Simulation summary

HSE03 gives the (110) surface of RbKBrI [P4/mmm] (14.1 Å film) a theoretical minimum direct band gap of 4.788 eV.